Computed values

With an optimally tuned hybrid (PBE-based, with a spin-orbit correction), we obtain for cesium hypophosphite (CsH$_2$PO$_2$) (space group No. 62) a computed direct–fundamental bandgap difference (optimally tuned hybrid functional) of 0.09 eV. Calculations on Cd$_3$O$_7$Zr$_2$ (space group No. 36) with an optimally tuned hybrid (PBE-based, with a spin-orbit correction) yield a computed direct–fundamental bandgap difference (optimally tuned hybrid functional) of 0.00 eV. Calculations on Ag2MgGeS4 (space group Pc) with an optimally tuned hybrid (PBE-based, with a spin-orbit correction) yield a computed direct–fundamental bandgap difference (optimally tuned hybrid functional) of 0.00 eV. With an optimally tuned hybrid (PBE-based, with a spin-orbit correction), we obtain for GaPSi$_2$ (space group No. 160) a computed direct–fundamental bandgap difference (optimally tuned hybrid functional) of 0.48 eV.